Simulation summary

AlPd2Ga (Cmcm) | PET-OMat-S (machine-learned potential) | frequency of the lowest Γ-point optical mode (negative values denote imaginary frequencies) 63.66 cm-1
monoclinic V5Ni (P2/m), +1.5% equibiaxial strain in (001) | PET-OMat-S (machine-learned potential) | strain energy per atom 4.145 meV/atom | average in-plane normal stress (+ tensile, − compressive) 3.423 GPa
rhombohedral CaCu2Sn (R-3m) | DFT-r2SCAN | frequency of the lowest Γ-point optical mode (negative values denote imaginary frequencies) 41.04 cm-1 | basal-plane ρe-ph at 300 K 15.65 micro-ohm cm | phonon contribution to the c-axis resistivity at 300 K 63.07 micro-ohm cm | electron-phonon coupling constant λ 0.386 | mean free path le of conduction electrons at 300 K 9.925 nm
trigonal ordered W0.25Mo0.75S1.5Te0.5 (P3m1), -1.2% equibiaxial strain in (0001) | r2SCAN+rVV10 | computed band gap 0.45 eV
cubic BaSr3Pd (Pm-3m) | DFT-PBEsol | V/N 44.0 Å³/atom
trigonal HgMn3Se3Te (P3m1) | optB88-vdW+SOC (remark: not the ground state) | computed band gap 0.00 eV
monoclinic ordered SrPdMnSi1.5Ge0.5 (C2) | DFT-PBEsol | enthalpy of formation -0.55 eV/atom
monoclinic LiPbCl3 (Pm) | DFT-PBEsol | electron effective mass m* 0.81 m₀